Simulation summary

r²SCAN+rVV10 gives monoclinic AuCl6In(001) surface (space group C2, no. 5) a surface energy of 0.10 J/m2.

a fit to the RPA's screening (on r²SCAN's bands) gives zinc selenide an inverse range of the screening of 1.23 Å⁻¹.

r²SCAN+rVV10 predicts that tetragonal O8PbSi2Zr (space group I-4, no. 82) has a formation energy of -2.68 eV/atom.

r2SCAN gives hexagonal B2MoP4(10-10) surface (space group P63mc, no. 186) a work function of 4.93 eV.

r2SCAN predicts that orthorhombic AlF6NaZn (space group Imma, no. 74) has a theoretical least direct gap of 5.71 eV.

r2SCAN gives tetragonal GeSbZr (space group P4/nmm, no. 129) a volume of 21.2 Å³/atom.

r²SCAN+rVV10 predicts that monoclinic PdSe6Ta2 (space group C2/m, no. 12) has a volume of 22.3 Å³/atom.

r²SCAN+rVV10 predicts that trigonal Al2As2Te2Th(0001) surface (space group P-3m1, no. 164) has a semilocal ionisation energy of 5.10 eV and a semilocal electron affinity of 4.27 eV.

r2SCAN predicts that monoclinic B2Ni7 (space group C2/c, no. 15) (remark: the magnetic order is undecided) has a net magnetic moment of 0.07 μB/atom.

PBEsol gives TiC/HfO2 (2.1 nm)/SiO2 (0.7 nm) gate stack with 3 vacancies in the oxygen plane, 4 vacancies in the contact plane and 4 N in the second plane a work of separation of 10.5 J/m².

HSE06 predicts that monoclinic calcium metavanadate (space group C2/m, no. 12) has a theoretical least direct gap of 4.44 eV.

r2SCAN predicts that rock-salt VH (space group Fm-3m) has a largest atomic moment of 0.10 μB, a magnetisation of 0.10 T and a size of the spin polarisation at Fermi level of 8 %.